Simulation summary

compound & case & method & remark & result & observed \\
\hline
8-formula-unit CaTiO$_{3}$ perovskite supercell with 2 Hf substituted for Ti & space group P21, single quasi-random configuration, relaxed stress-free cell, referred to pseudocubic axes a ≤ b ≤ c & r²SCAN+rVV10 & not checked against measurements & unit-cell edge length a 3.850 Å; b lattice parameter 3.856 Å; cell length c 3.862 Å; volume per f.u. 57.33 Å³; average cation–anion–cation bond angle between linked octahedra 151.7 degrees; maximum lattice angle deviation from 90° 1.2 degrees & - \\
zinc-blende AlN co-doped with 4.17% Mg on the cation sublattice and 4.17% O on the anion sublattice & relaxed lattice parameters and positions (zero stress), one Al$_{46}$Mg$_{2}$N$_{46}$O$_{2}$ SQS, no configurational averaging & r²SCAN+rVV10 & not checked against measurements & unit-cell edge length a 4.374 Å & - \\
B2 osmium monosilicide & - & DFT-r2SCAN & - & lattice parameter along the a axis 2.936 Å & a = 2.963 Å (CsCl type) \\
La-doped wurtzite AlN with La on 33.3% of cation sites & relaxed lattice parameters and positions (zero stress), one Al$_{32}$La$_{16}$N$_{48}$ SQS, no configurational averaging & DFT-HSE06 & not checked against measurements & unit-cell edge length a 3.383 Å; c-axis length 5.394 Å & - \\